Simulation summary

| Compound | Space group | Case | Theory | Remark | Result |
|---|---|---|---|---|---|
| CuBr:Li (35% CuI, [Li] = 10^17.5 cm⁻³, growth temperature 220 °C, anion share 1) | - | - | HSE (33% exact exchange) defect energies in mass action | an upper limit | decimal logarithm of the compensation charge density in cm⁻³ 12 |
| PON (phosphoryl nitride) | C2/c | - | r2SCAN | - | calculated density 3.28 g cm⁻³; E_hull (compound itself excluded from the hull) 82 meV per atom; cohesive energy 4.87 eV per atom |
| LuScCo2Ni2 | Imm2 | (101) surface | RPBE | - | DFT-RPBE adsorption energy Ead of molecularly adsorbed N2 -0.94 eV |
| CsBr2F | P4/mmm | - | r2SCAN | - | calculated electronic band gap 2.14 eV |
| Zr2VAs2 | P4/nmm | - | r2SCAN+rVV10 | - | E_form -1.10 eV per atom |
| Al2Ga34N36:Zn | - | - | HSE06 configuration-coordinate curves (equal parabolas), with PBE+U band edges corrected to HSE06 | - | activation energy for hole capture 0.121 eV |
| GaN (Zn knock-on, strain +0.8%) | - | - | PBEsol with the dimer method | - | activation energy for return 0.590 eV |
| Ba2Ca(O2)3 | Immm | - | HSE06 | - | calculated lowest direct bandgap 3.93 eV |
| LaY2Ni9 | R-3m | - | r2SCAN | - | E_form -0.32 eV per atom |
| MoS2: monolayer MoS2 with 1 Mo and 2 S removed, structure ac20b6 | - | - | PBEsol | - | energy relative to the initial configuration -0.85 eV |
| 4H-SiC, doped with 10^17 cm⁻³ Al, grown at 1400 °C with anion share 0.7 | - | - | HSE06 defect energies in mass action | - | decimal logarithm of the hole number density per cubic centimetre 16.39; dopant supersaturation -1.26 eV |
| Os3IrB4 | Pmm2 | - | r2SCAN | - | V/N 10.4 Å3/atom |